Computed values

Calculations on Bi substituting for Os at the I2 intrinsic stacking fault on (0001) in Os (P63/mmc) with PBEsol on r2SCAN geometries (remark: not checked against measurements; the reference site may not be converged) yield an E_seg at the site nearest the fault plane, negative for binding of -1.248 eV.